With a mean-field microkinetic model on RPBE//rev-vdW-DF2 (worse than guessing on published processes), we obtain for thermal ALD of CoSi<sub>2</sub> on Si-terminated CoSi<sub>2</sub>(111) using Co(iPr-dad)2 followed by SiH<sub>3</sub>CH<sub>3</sub> (doses: 10 Pa for 2 s then 100 Pa for 10 s, with 5 s purges, iPr-dad: 1,4-diisopropyl-1,4-diazabutadiene) (remark: this model missed its lab check; growth from the precursor alone may be false; the model has no sink for the precursor's carbon, so any that stays limits growth; no growth of CoSi2; that may be false, as this functional puts deposition too far uphill) a net GPC (Co, 100 °C) of 0.00 atoms/nm², a net GPC (Si, 100 °C) of 0.00 atoms/nm², a net GPC (Co, 200 °C) of 0.00 atoms/nm², a net GPC (Si, 200 °C) of 0.00 atoms/nm², a net GPC (Co, 300 °C) of 0.00 atoms/nm² and a net GPC (Si, 300 °C) of 0.00 atoms/nm².
Calculations on thermal atomic layer deposition of CoSi on Co/Si-terminated CoSi(100) using Co(Me-amd)2 followed by SiH<sub>4</sub> (doses: 10 Pa for 2 s then 100 Pa for 10 s, with 5 s purges, Me-amd: N,N'-dimethylacetamidinate) with a mean-field microkinetic model on optB88-vdW//rev-vdW-DF2 (worse than guessing on published processes) (remark: this model missed its lab check; growth from the precursor alone may be false; the precursor already loosens a ligand as it lands; the model has no sink for the precursor's carbon, so any that stays limits growth; unlimited, CVD-like growth from an endless supply of gas, off the film's composition, with solid C favoured; the amount may depend on the film's assumed reach) yield a net GPC (Co, 200 °C) of 5000 atoms/nm² and a net GPC (Si, 200 °C) of 10000 atoms/nm².
Calculations on thermal (plasma-free) ALD of Co on Co(0001), CoCl<sub>2</sub> + O<sub>2</sub> chemistry (doses: 10 Pa for 2 s then 100 Pa for 10 s, with 5 s purges) with a mean-field microkinetic model on rev-vdW-DF2 (worse than guessing on published processes) (remark: this model missed its lab check; growth may be false or begin too cold, as the functionals may put it too far downhill; may miss an oxide, with no Hubbard U; no growth of Co, with solid Co3O4 favoured; that may be false, as this functional puts deposition too far uphill) yield a net GPC (Co, 300 °C) of 0.00 atoms/nm² and a net GPC (Co, 400 °C) of 0.00 atoms/nm².